Q: What does r²SCAN give for C1 N1 O1 Rb1 in Cmc21?
A: The volume is 19.0 Å³/atom.

Task: estimate the r²SCAN result for Hg3 Li4 Sn1 in Im-3m.
Answer: volume 18.4 Å³/atom

Task: estimate the GGA-PBEsol result for Be1 H2 Rh2 in I4/mmm.
Answer: volume 7.9 Å³/atom

Q: What does r²SCAN give for Hg1 Rb2 Te2 in Ibam?
A: The volume is 42.4 Å³/atom.

Task: estimate the r²SCAN result for Mo3 Sn2 Ti3 in R32.
Answer: volume 16.9 Å³/atom

Task: estimate the r2SCAN+rVV10 result for Bi1 Hg1 in P4/mmm (spin-restricted).
Answer: volume 27.3 Å³/atom

Q: What does GGA-PBEsol give for Co2 Ge1 Ni1 Ta2 in Cmcm?
A: The volume is 12.8 Å³/atom.

Q: What does r²SCAN give for Mo1 S2 Ti1 in P-6m2?
A: The volume is 14.6 Å³/atom.

Task: estimate the GGA-PBEsol result for ordered TaW0.5Mo0.5 in Fm-3m.
Answer: volume 16.4 Å³/atom

Q: What does rev-vdW-DF2 give for Br1 F2 Sn1 Tl1 in Amm2?
A: The volume is 27.4 Å³/atom.

Task: estimate the r2SCAN+U result for Ca1 Ni1 O2 in Fd-3m.
Answer: volume 11.2 Å³/atom

Task: estimate the r²SCAN result for LiPrHoAl in F-43m.
Answer: volume 25.6 Å³/atom